DFT results

α-cristobalite SiO2(101) with 4.9 single silanols per nm², band of the symmetric N-C stretch of CH3 bonded to N (3 modes per cell) at the reacting site after the step O-SiMe3* + Sn(NMe2)4 → O-Sn(NMe2)3* + SiMe3(NMe2) (earlier: SiMe3(NMe2) binds at O-H and loses NMe2 as HNMe2), 1.6 nm² cell by DFT-PBEsol (remark: the product may have lower forms) -> mean bond distance of the stretching bonds 1.459 Å
clean Ru(0001) surface, band of the antisymmetric Ti-N stretch of N bonded to two C, Ru and Ti (mixed with the skeletal bend at N bonded to two C, Ru and Ti; one mode per cell) at the reacting site after the step Ti(NMe2)4 → Ti(NMe2)3* + NMe2*, cell area 1.0 nm² by r²SCAN+rVV10 (remark: the product may have lower forms) -> mean bond distance of the stretching bonds 2.036 Å, interatomic force constant along the bond axis, from the Cartesian Hessian 9.7 eV/Å², proportion of the band due to the named motion 40 %
β-phase Si3N4 (0001) surface with areal densities of 6.0 NH2/nm² and 6.0 NH/nm², band of the symmetric N-H stretch of NH2 bonded to Hf and N (one mode per cell) at the reacting site after the step N-HfCl3* + N2H4 → N-HfCl2(NHNH2)* + HCl (earlier: HfCl4 binds at N-H and loses Cl as HCl), cell area 1.5 nm² by r²SCAN+rVV10 (remark: the product may have lower forms) -> mean bond distance of the stretching bonds 1.015 Å, interatomic force constant along the bond axis, from the Cartesian Hessian 39.6 eV/Å²
Si(001)-(2×1) surface terminated with hydrogen except at the reaction site, band of the antisymmetric Ge-H stretch of GeH3 bonded to Ge (2 modes per cell) at the reacting site after the step Ge2H6(g) → Ge2H5* + H* (at the two atoms of one dimer (bare Ge and bare Ge)), cell area 2.4 nm² by r²SCAN+rVV10 (remark: the product may have lower forms) -> mean bond distance of the stretching bonds 1.528 Å, interatomic force constant along the bond axis, from the Cartesian Hessian 15.8 eV/Å²